{"formula": "a single Mo adatom on Mo(110) with Au in a quarter of its top layer", "xc": "r2SCAN+rVV10", "remark": "this method missed its lab check on metal adatoms; the adatom is metastable, as it's lower once it enters or rearranges the surface; the added element's arrangement is assumed", "E_ads (vs. isolated atom, negative = bound) [eV]": -4.840}
{"formula": "single Ru adatom on the Ru_0.75Ga_0.25 surface alloy on Ru(0001) (alloyed in the top layer only)", "xc": "r2SCAN+rVV10", "remark": "this method missed its lab check on metal adatoms; functionals disagree on its spin; the slab's magnetism may be an artefact; the added element's arrangement is assumed", "E_ads (vs. isolated atom, negative = bound) [eV]": -4.893}
{"formula": "single Cu adatom on the Cu_0.75Sb_0.25 surface alloy on Cu(111) (alloyed in the top layer only)", "xc": "RPBE", "remark": "the same calculation in r2SCAN+rVV10 missed its lab check on metal adatoms; the added element's arrangement is assumed", "E_ads (vs. isolated atom, negative = bound) [eV]": -1.935}
{"formula": "isolated Ru atom adsorbed on Ir(111) covered by two pseudomorphic Rh overlayers", "xc": "r2SCAN+rVV10", "remark": "this method missed its lab check on metal adatoms; the program warned about an electronic state; functionals disagree on its spin; the slab's magnetism may be an artefact; the added element's arrangement is assumed", "E_ads (vs. isolated atom, negative = bound) [eV]": -4.831}
{"formula": "Cu monomer on W(110) with a quarter of the first-layer atoms replaced by Pd", "xc": "r2SCAN+rVV10", "remark": "this method missed its lab check on metal adatoms; the added element's arrangement is assumed", "E_ads (vs. isolated atom, negative = bound) [eV]": -3.899}
{"formula": "a single Ag adatom on Ta(110)", "xc": "r2SCAN+rVV10", "remark": "this method missed its lab check on metal adatoms", "E_ads (vs. isolated atom, negative = bound) [eV]": -3.476}
{"formula": "lone ruthenium adatom on a pseudomorphic Cu monolayer film on Co(0001)", "xc": "RPBE", "remark": "the same calculation in r2SCAN+rVV10 missed its lab check on metal adatoms; the added element's arrangement is assumed", "E_ads (vs. isolated atom, negative = bound) [eV]": -2.862}
{"formula": "single Ru adatom on a pseudomorphic Ru monolayer on Rh(111)", "xc": "RPBE", "remark": "the same calculation in r2SCAN+rVV10 missed its lab check on metal adatoms; functionals disagree on its spin; the added element's arrangement is assumed", "E_ads (vs. isolated atom, negative = bound) [eV]": -5.074}
{"formula": "single F adatom on unpassivated Ti-terminated TiN(111)", "xc": "r2SCAN+rVV10", "remark": "not checked against measurements; the program warned about an electronic state; the slab's magnetism may be an artefact", "E_ads (vs. isolated atom, negative = bound) [eV]": -6.493}